DFT results

Formula  System  Theory  Remark  Fermi energy relative to the Si VBM at which charge states +1 and 0 are equally stable [eV]
N on Si's site with added H near the interface of SiO2 on Si(001) (model 3)  7.3 Å into the Si from interface 1  HISS  one site in one model; one charge is only metastable; the passivant doesn't stay bonded at the defect; the same calculation in HSE06 missed its lab check  -0.22